{"compound": "Ir(100) surface with adsorbed Ir(acac)(CO)2", "system": "acac: acetylacetonate", "method": "detailed balance with unit sticking on rev-vdW-DF2", "remark": "this method missed its lab check on binding energies", "log10 of the desorption rate constant in s⁻¹ at 200 °C": -17.8, "log10 of the desorption rate constant in s⁻¹ at 300 °C": -11.4, "log10 of the desorption rate constant in s⁻¹ at 400 °C": -6.9}